DFT results

## ordered Hf₀.₅Zr₀.₅O₂ (space group Pc), Sr–H complex (Sr_Hf–Hᵢ), polar orthorhombic phase, Hf and Zr in alternate (001) planes, charge -1, atom: O with 1 Zr at 1.99 Å, 1 Hf at 2.02 Å and 1 Sr at 2.26 Å, 2.3 Å from the defect
r²SCAN ΔSCF results
remark: such values missed their lab check
O 1s core-level shift relative to the same site in the perfect crystal: -0.64 eV
O 1s core-level binding energy shift relative to the average over O sites in the perfect crystal: -0.86 eV
initial-state component of the oxygen 1s XPS chemical shift, referenced to the same crystallographic site in the defect-free host: -0.69 eV
final-state contribution to the O 1s core-level shift relative to the same site in the perfect crystal: 0.05 eV

## low-cristobalite SiO₂ (101) facet terminated by single silanols at 4.9/nm², O atom (bonded to C and Nb; one of 5 alike) of intact adsorbed Nb(OEt)5, surface concentration Γ = 0.61 nm⁻²
HSE06 ΔSCF on r²SCAN+rVV10 geometries results
remark: not checked against measurements
core-level O 1s binding-energy shift (relative to O bonded to C and Nb in gaseous Nb(OEt)5): -0.22 eV

## Al₂O₃ on SiO₂ (both amorphous), O atom (bonded to 1 H at 0.97 Å and 2 Si at 1.71 to 1.76 Å; bonded to the added H; 2.3 Å into the amorphous SiO2 from the interface) at interstitial H (charge +1; 3.3 Å into the amorphous SiO2 from the interface) in a stack
PBEsol ΔSCF on HSE06 geometries results
remark: atoms' shifts narrowly missed their lab check; one small model of the interface
O 1s CLS vs. the same atom with the defect absent: 4.24 eV
initial-state contribution to the O 1s core-level shift relative to the same atom without the defect: 3.90 eV
O 1s ΔBE, final-state part (with defect minus without, same atom): 0.34 eV

## HfSiO4 (space group I41/amd), La on Hf's site next to interstitial H, charge 0, atom: O with 1 Si at 1.60 Å, 1 Hf at 2.15 Å and 1 La at 2.29 Å, 2.3 Å from the defect
PBEsol ΔSCF on r²SCAN geometries results
remark: such values missed their lab check
O 1s core-level binding energy shift from the defect-free crystal: -0.42 eV

## film of HfO₂ on SiO₂-covered Si(001), O atom (bonded to 3 Hf at 1.96 to 2.07 Å; 1.5 Å from the defect's centre; 2.2 Å into the amorphous HfO2 from the SiO2/HfO2 interface nearest the channel's upper face) at an O vacancy (charge +2; 1.6 Å into the amorphous HfO2 from the SiO2/HfO2 interface nearest the channel's upper face) in a stack
r²SCAN ΔSCF on HSE06 geometries results
remark: atoms' shifts narrowly missed their lab check; one small model of the interface; includes a wider rearrangement of the stack; atoms move off their sites; the defect has rebonded away from its first site; a final state kept from drawing electrons into an empty level; includes this model's interface dipole; not converged with the cell's size
O 1s core-level shift relative to the mean binding energy inside the defect-free amorphous SiO₂ on the channel's upper face: -0.97 eV

## bare Ru(0001), O atom (bonded to C and Hf) of intact adsorbed Hf(OiPr)4, coverage 0.63 per nm²
RPBE ΔSCF on r²SCAN+rVV10 geometries results
remark: not checked against measurements
core-level O 1s binding-energy shift (relative to O bonded to C and Hf in gaseous Hf(OiPr)4, after adding the adsorbate-free surface's work function): -0.48 eV

## hydroxylated monoclinic HfO₂(1̄11) surface (2.3 terminal OH/nm², 2.3 bridging OH/nm²), O atom (bonded to C and Si) of intact adsorbed SiPh(OMe)3, surface concentration Γ = 0.76 nm⁻²
r²SCAN ΔSCF on r²SCAN+rVV10 geometries results
remark: not checked against measurements
core-level O 1s binding-energy shift (relative to O bonded to C and Si in gaseous SiPh(OMe)3, 1.42 and 1.63 Å from its heavy neighbours): -1.25 eV
initial-state part of the O 1s shift (relative to O bonded to C and Si in gaseous SiPh(OMe)3, 1.42 and 1.63 Å from its heavy neighbours): -0.20 eV
final-state (screening) part of the O 1s shift (relative to O bonded to C and Si in gaseous SiPh(OMe)3, 1.42 and 1.63 Å from its heavy neighbours): -1.05 eV

## SiO₂-covered Si(001) (model #3), O atom (bonded to 2 Si at 1.60 to 1.63 Å with an angle of 154°; 4.2 Å from the defect's centre; 0.3 Å into the amorphous SiO2 from the interface) at a Si vacancy with added 3 H (charge -1; 3.3 Å into the Si from the interface) in a stack
HSE06 ΔSCF results
remark: atoms' shifts narrowly missed their lab check; one small model of the interface
O 1s BE shift (reference: mean peak position inside the amorphous SiO₂, defect absent): -1.28 eV

## alpha-Al2O3 (space group R-3c), Ge on Al's site next to Hf on Al's site, charge 0, atom: O with 2 Al at 1.78 to 1.79 Å and 1 Hf at 2.04 Å, 2.0 Å from the defect
HSE06 ΔSCF on r²SCAN geometries results
remark: such values missed their lab check
O 1s core-level binding energy shift from the defect-free crystal: -0.95 eV

## OH- and H-passivated Ge(100)-2×1 (one of each per dimer, OH lining one side of the row and H the other), O atom (in C5H2F6O2; bonded to C, and to Ge of the surface; accepting an H bond from O) of reacted hexafluoroacetylacetone (enol) (turned into C5H3F6O3 (with OH from the slab, on Ge)), surface concentration Γ = 0.78 nm⁻²
HSE06 ΔSCF on r²SCAN+rVV10 geometries results
remark: not checked against measurements; other products may be lower
core-level O 1s binding-energy shift relative to O bonded to C in gaseous Hhfac: -2.57 eV

## amorphous In-Zn oxide (In:Zn = 1:5), O atom (of a hydroxyl; neighbours Zn at 1.99 Å (which has 4 O), Zn at 2.07 Å (4 O), In at 2.17 Å (5 O); H at 1.022 Å; 1.02 Å from the defect) at interstitial H (charge +1; as a hydroxyl; nearest metals Zn at 2.4 Å, Zn at 2.5 Å, Zn at 2.5 Å, Zn at 2.6 Å and In at 2.7 Å)
HSE06 ΔSCF on r²SCAN geometries results
remark: a learned potential made the glass; without the cell's charged background, about 0.2 eV higher per unit of positive charge
O 1s BE shift vs. mean O BE of the defect-free film: 1.34 eV

## rutile germanium(IV) oxide (space group P4₂/mnm), As–Si complex (As_Ge–Si_Ge), charge +1, atom: O with 1 As at 1.84 Å, 1 Ge at 1.92 Å and 1 Si at 1.93 Å, 1.8 Å from the defect
r²SCAN ΔSCF results
remark: such values missed their lab check
O 1s core-level binding energy shift from the defect-free crystal: 0.67 eV
O 1s initial-state CLS vs. defect-free bulk: 0.75 eV
final-state term of the O 1s CLS (referenced to the defect-free bulk): -0.08 eV

## TiSi₂(001) (Strukturbericht C54, clean surface), O atom (bonded to C, and to Si and Ti of the surface) of intact adsorbed HCHO, surface concentration Γ = 0.64 nm⁻²
PBEsol ΔSCF on r²SCAN+rVV10 geometries results
remark: not checked against measurements; the thin slab distorts; the surface is metastable, as it has a lower form
O 1s binding energy shift relative to O bonded to C in gas-phase HCHO (work function of the adsorbate-free surface added): -3.69 eV

## pristine GaN (101̄0) facet, O atom (in OH; bonded to H, and to Ga of the surface) of reacted H2O (split into OH (on Ga) and H (on N)), surface concentration Γ = 1.01 nm⁻²
HSE06 ΔSCF on r²SCAN+rVV10 geometries results
remark: not checked against measurements; other products may be lower
E_B(O 1s) − E_B(O 1s of O bonded to 2 H in gas-phase H₂O): -4.46 eV

## a-InGaZnO (In:Ga:Zn = 2:1:3), O atom (neighbours Zn at 1.89 Å (which has 3 O), Zn at 1.89 Å (4 O), In at 2.00 Å (5 O); 2.52 Å from the defect) at an O vacancy holding one H (charge -1; as H on metal; the missing O was bonded to 2 In and 2 Zn; nearest metals Zn at 1.7 Å, In at 1.8 Å, Zn at 2.0 Å, In at 2.4 Å and In at 3.5 Å)
HSE06 ΔSCF on r²SCAN geometries results
remark: not checked against measurements; a learned potential made the glass; it may ionize in a larger cell; metals trap two of the electrons, and in HSE06 such forms are almost never as stable as charge +1; without the cell's charged background, about 0.2 eV higher per unit of positive charge
O 1s BE shift vs. mean O BE of the defect-free film: -0.57 eV

## amorphous In-Ga oxide (In:Ga = 1:5), O atom (neighbours Ga at 1.93 Å (which has 5 O), In at 2.02 Å (4 O), In at 2.11 Å (5 O); 3.42 Å from the defect) at interstitial H (charge -1; as H on metal; nearest metals In at 1.8 Å, In at 2.0 Å, Ga at 2.8 Å, Ga at 2.8 Å and In at 3.2 Å)
LAK ΔSCF on r²SCAN geometries results
remark: not checked against measurements; a learned potential made the glass; usually not the lowest form at this charge; includes a lasting rearrangement of the glass; without the cell's charged background, about 0.2 eV higher per unit of positive charge
O 1s BE shift vs. mean O BE of the defect-free film: -0.62 eV

## HfO₂ on InGaZn₄O₇ (both amorphous), O atom (bonded to 3 Zn at 1.97 to 2.00 Å and 1 In at 2.27 Å; 4.6 Å from the defect's centre; 3.3 Å into the amorphous InGaZn4O7 from the interface) at an O vacancy with added N (charge +1; 0.2 Å into the amorphous HfO2 from the interface) in a stack
r²SCAN ΔSCF on HSE06 geometries results
remark: atoms' shifts narrowly missed their lab check; one small model of the interface
O 1s BE shift (reference: mean peak position inside the amorphous InGaZn₄O₇, defect absent): -0.13 eV

## amorphous HfO2 between TiN(001) electrodes, added O atom (bonded to 6 Ti at 2.17 to 2.21 Å; 4.2 Å into the electrode from the electrode's outer plane) at O on N's site (4.2 Å into the electrode from the electrode's outer plane) in a stack
LAK ΔSCF on r²SCAN geometries results
remark: atoms' shifts narrowly missed their lab check; one small model of the interface; the stack has a lower, rebuilt form; the shift's zero is unsure by a few tenths of an eV; includes this model's interface dipole
O 1s binding energy shift with respect to the average in defect-free amorphous HfO₂ at 3–5.5 Å from the metal: -0.04 eV

## amorphous InGaZnO4 of low density (5.24 g/cm³), O atom (neighbours Ga at 1.84 Å (which has 4 O), Ga at 1.97 Å (5 O), Zn at 2.03 Å (5 O), In at 2.64 Å (5 O); 2.25 Å from the defect) at an O vacancy (charge +2; the missing O was bonded to 1 In and 2 Ga; nearest metals Ga at 2.0 Å, In at 2.6 Å, Zn at 2.8 Å, Ga at 2.8 Å and Ga at 3.2 Å)
r²SCAN ΔSCF results
remark: not checked against measurements; a learned potential made the glass; includes a lasting rearrangement of the glass; without the cell's charged background, about 0.2 eV higher per unit of positive charge
O 1s BE shift vs. mean O BE of the defect-free film: -0.13 eV

## amorphous Ta₂O₅ layer between (001)-oriented TiN electrodes with an additional 5.2 oxygen atoms per square nanometre, O atom (bonded to 1 H at 0.97 Å, 1 Ti at 2.06 Å and 1 Ta at 2.13 Å; bonded to the added H; 2.0 Å into the amorphous Ta2O5 from the electrode's outer plane) at interstitial H (2.4 Å into the amorphous Ta2O5 from the electrode's outer plane) in a stack
r²SCAN ΔSCF results
remark: atoms' shifts narrowly missed their lab check; one small model of the interface; the shift's zero is unsure by a few tenths of an eV
O 1s binding energy shift with respect to the average in defect-free amorphous Ta₂O₅ at 3–5.5 Å from the metal: 1.22 eV

## zircon (ZrSiO₄), F–vacancy complex (F_O–V_Zr), charge -1, atom: O with 1 O at 1.49 Å and 1 Si at 1.70 Å, 1.9 Å from the defect
PBEsol ΔSCF on r²SCAN geometries results
remark: such values missed their lab check; less sure, as charge may have moved towards the hole
O 1s core-level binding energy shift from the defect-free crystal: 1.53 eV

## a-GaZnO (Ga:Zn = 1:1), O atom (neighbours Ga at 1.85 Å (which has 4 O), Zn at 1.93 Å (4 O), Zn at 2.09 Å (3 O), Zn at 2.13 Å (3 O); 3.22 Å from the defect) at an O vacancy (charge 0; the missing O was bonded to 1 Ga and 3 Zn; nearest metals Zn at 1.5 Å, Zn at 1.6 Å, Zn at 1.9 Å, Ga at 1.9 Å and Zn at 3.7 Å)
HSE06 ΔSCF on r²SCAN geometries results
remark: not checked against measurements; a learned potential made the glass
O 1s BE shift vs. mean O BE of the defect-free film: -0.47 eV

## amorphous In-Ga-Zn oxide (In:Ga:Zn = 3:2:1), O atom (neighbours Ga at 1.85 Å (which has 4 O), Zn at 1.95 Å (4 O), In at 2.23 Å (5 O); 2.53 Å from the defect) at interstitial H (charge -1; as H on metal; nearest metals In at 1.8 Å, Zn at 2.1 Å, Ga at 2.7 Å, Zn at 3.1 Å and Ga at 3.5 Å)
HSE06 ΔSCF on r²SCAN geometries results
remark: not checked against measurements; a learned potential made the glass; usually not the lowest form at this charge; without the cell's charged background, about 0.2 eV higher per unit of positive charge
O 1s BE shift vs. mean O BE of the defect-free film: -0.42 eV

## a-GaZnO (Ga:Zn = 2:1), O atom (of a hydroxyl; neighbours Ga at 1.94 Å (which has 4 O), Zn at 2.11 Å (4 O), Zn at 2.14 Å (4 O); H at 0.974 Å; 0.97 Å from the defect) at interstitial H (charge +1; as a hydroxyl; nearest metals Ga at 2.4 Å, Zn at 2.5 Å, Zn at 2.6 Å, Ga at 2.8 Å and Ga at 3.1 Å)
LAK ΔSCF on r²SCAN geometries results
remark: a learned potential made the glass; without the cell's charged background, about 0.2 eV higher per unit of positive charge
O 1s BE shift vs. mean O BE of the defect-free film: 2.50 eV